Simulation summary

Q: What does ωB97M-V with measured sublimation enthalpies give for the reaction Rh(hfac)(CO)2(g) + 7/4 O2(g) → Rh(s) + 5/2 CF2O(g) + 1/2 CO2(g) + 4 CO(g) + HF(g) (hfac: hexafluoroacetylacetonate) (remark: this method missed its lab check)?
A: The ΔH_rxn(298 K) is -5.92 eV.

Task: estimate the ωB97M(2) with measured sublimation enthalpies result for the reaction MoOCl4(g) + 4/3 (CH3)2NNH2(g) → Mo(s) + 4/3 CH3NCH2(g) + 2/3 N2(g) + 1/2 O2(g) + 4 HCl(g) (remark: the same calculation in ωB97M-V missed its lab check).
Answer: ΔH_rxn(298 K) 2.15 eV